Simulation summary

Calculations on a (110) slab of AlV8 (I4/mmm) (6.3 Å film) with GGA-PBEsol yield a density of states within about 0.2 eV of the Fermi level of 1.849 states/eV per atom. With PET-OMat-S (machine-learned potential), we obtain for a Cu_Ag center (12-fold site) in Ag5Pt5Sr2 (Pmmm) (1 in 10) a substitution energy of -0.06 eV. With HSE, we obtain for a (110) slab of AuMg2Sr (Cmcm) (16.4 Å film) a calculated band gap of 0.00 eV. Calculations on a (110) slab of Ge4C (C2/m) (3.6 Å film) with HSE yield an ionization potential of 4.82 eV. Calculations on a (0001) slab of Nb2Ta2Hf (R-3m) (9.5 Å film) with BEEF-vdW yield a work function of 4.22 eV. Calculations on NiB4O7 (Cmcm) with PBEsol+DMFT yield a largest lasting moment of a d shell in the paramagnet of 1.884 μB and a largest instantaneous moment of a d shell of 1.914 μB. Calculations on NiRuTi2Sb2 (I-42d) with GGA-PBEsol yield a formation energy of -0.63 eV per atom. Calculations on ZnSn2O3 (Pmmn) with evGW@r2SCAN yield a calculated widest gap near the Fermi level of 1.816 eV and a calculated gap between filled and empty levels of 1.816 eV. With PET-MAD-S 1.6 (machine-learned potential), we obtain for a neutral v_F center in HgFr2F6 (Fm-3m) (36-atom cell, from the pure elements) a formation energy of 0.84 eV. Calculations on a (110) slab of Cu5Ag (P4/mmm) (7.5 Å film) with MACE-MPA-0 (machine-learned potential) yield a surface energy of 1.17 J/m². With HSE, we obtain for a (100) slab of orthorhombic perovskite GaYO3 (8.3 Å film) a surface energy of 1.32 J/m². With r²SCAN, we obtain for a neutral Fe vacancy in FeIrO4 (I41md) (24-atom cell) a density of states within about 0.4 eV of the Fermi level of 0.399 states/eV per atom, a spin polarisation near the Fermi level of -11.97 %, a net spin moment of the cell of 1.428 μB and a largest spin moment on one atom of 3.494 μB.